DFT results

SrPbHf2O6 in Imm2, neutral O vacancy (site 1 of 3), 30-atom cell / ωB97X / calculated gap between filled and empty levels: 5.554 eV
Sr<sub>3</sub>MgAl<sub>8</sub> in #160, Sn<sub>Al</sub> (site 2 of 4), 1 out of 32 / SevenNet-0 (machine-learned potential) / substitution energy: -0.56 eV